First-principles data

## Ag<sub>2</sub>ZnSnS<sub>4</sub> [#82]
HSE06's gap, shifted by Allen-Heine-Cardona theory (r2SCAN) and a learned potential's expansion (of a structure that only it relaxed) results
band gap at 300 K, with r2SCAN's phonons: 1.57 eV